DFT results

SnSe on PbI2 by HSE06 with a spin-orbit shift => calculated lower sheet's gap 2.450 eV, calculated upper sheet's gap 1.510 eV
La$_3$Mg$_4$Ge$_4$ [Immm] by DFT (r2SCAN) => Curie temperature 27 K, mean field temperature 29 K, Curie Weiss temperature 29 K, magnon bandwidth 65 meV